Calculated properties

ordered CuAlTe1.5Se0.5(101) surface [C2] by r2SCAN => specific surface energy 0.4 J/m^2
Dy3GaS6 (dysprosium gallium sulfide) [Cmc2_1], (221) surface plane by r2SCAN => specific surface energy 0.6 J/m^2
Ti-Nb-Sn compound Ti2NbSn [Cmcm], (110) surface plane by PBEsol => specific surface energy 1.7 J/m^2
Ti-V-Mo compound Ti2VMo2 [R-3m] by r2SCAN => frequency of the highest optical mode at q = 0 neglecting LO–TO splitting 267 cm^-1, lowest optical phonon frequency 180 cm^-1, rms vibrational wavenumber 194 cm^-1
HfAs2 (hafnium arsenide) [Pnma] by rev-vdW-DF2 => magnetic moment 0.0 Bohr magnetons per atom
SrNi2Sb2 [I4/mmm] by r2SCAN => magnetic moment 0.0 Bohr magnetons per atom
Mg2VN3 (magnesium vanadium nitride) [Cmc2_1] by r2SCAN => density 3.27 g/cm³, E_compound − E_competing phases -116 meV/atom, atomization energy per atom 4.90 eV atom⁻¹
Sr(SCN)2 [C2/c] by PBEsol => E_form -0.4 eV atom⁻¹
Cr3MoO6 (chromium molybdenum oxide) [R3] by r2SCAN+U (remark: without LO-TO splitting) => highest-frequency Γ mode without LO–TO splitting 662 cm^-1
YCu9Ga2 [I41/amd] by r2SCAN => E_form -0.2 eV atom⁻¹
Ti3N (titanium nitride) [R-3c], (10-10) surface plane by r2SCAN => vacuum work function 3.2 eV
Tl2Hg3Se4 (thallium mercury selenide) [C2/c] by r2SCAN+rVV10 => density 8.76 g/cm³, E_compound − E_competing phases -24 meV/atom, atomization energy per atom 2.29 eV atom⁻¹
ordered CdTe0.2S0.8 [I-4m2] by r2SCAN's bands fitted to HSE06's (with spin-orbit coupling) => Eg used (HSE06+SOC) 1.16 eV
CuMnVO4 [Cmcm] by r2SCAN => shear modulus of elasticity 42 GPa, Young's modulus 114 GPa
W-Ru compound WRu3 [P6_3/mmc] by r2SCAN => current spin polarisation (positive for majority spin) 0.00 %, minimum directional plasma frequency 4.73 eV, maximum plasma frequency over all directions 6.41 eV, resistivity scaling figure of merit ρ0 × λ 7.3 10⁻¹⁶ Ω m², product of bulk resistivity and mean free path along the most favourable axis 5.0 10⁻¹⁶ Ω m², highest ρλ among the transport axes 9.7 10⁻¹⁶ Ω m²
InGa2Sb3 (indium gallium antimonide) [Cc] by r2SCAN => magnetic moment 0.0 Bohr magnetons per atom
HfNF [P2_1/c] by HSE06 => calculated minimum direct band gap 4.15 eV, calculated Eg^SOC 3.68 eV
Ca2Al3Ge (calcium aluminum germanide) [R-3m] by r2SCAN => intermediate-to-maximum principal plasma frequency ratio 1, planar-surface αs 36 %, light transmittance τv of a layer of thickness 10 nm under daylight illumination 23 %, −ε′/ε″ (532 nm) 0.33, spectral reflectance at 532 nm 59 %, reflectance difference between polarizations at 532 nm 8 points
Zr3O2 (zirconium oxide) [R-3c] by r2SCAN => bulk modulus 189 GPa
Nb6GaC4 (niobium gallium carbide) [P6_3/mmc] by r2SCAN => width of the photon-energy range with indefinite permittivity 0.00 eV, CIELAB chroma C*ab 4, L* colour parameter 80, a* (+ red, − green) -2, b* 4, lowest of the three principal plasma energies 3.05 eV
CuMg2InSe4 [I-42m] by r2SCAN => magnetic moment 0.0 Bohr magnetons per atom
Cd4ZnS5 [Cmc21] by r2SCAN => E_form -0.8 eV atom⁻¹
SrCaCoN2 (strontium calcium cobalt nitride) [C2/m], (31-2) surface plane by r2SCAN => specific surface energy 0.9 J/m^2
GaCrSe3 (gallium chromium selenide) [Pnma] by r2SCAN => bulk modulus 36 GPa